Calculated properties

Formula & Symmetry & System & Functional & Band gap of the HSE06 run from which G0W0 starts [eV] \\
\hline
VMo₂O₆ & P4₂/mnm & start: HSE06 & DFT (HSE06) & 0.73 \\
Bi₂NiO₆ & P4₂/mnm & start: HSE06 & DFT (HSE06) & 0.63 \\
Na₂MnSe₂ & Ibam & start: HSE06 & DFT (HSE06) & 2.98 \\
Cs₂MnF₄ & I4/mmm & start: HSE06 & DFT (HSE06) & 5.16 \\